Computed values

HSE06 predicts that MgGePN (I212121) (remark: doubtful: it includes the strain energy of another functional's geometry) has an alloy formation enthalpy from the I-42d parent compounds MgGeP$_{2}$ and MgGeN$_{2}$ of 215.7 meV atom⁻¹.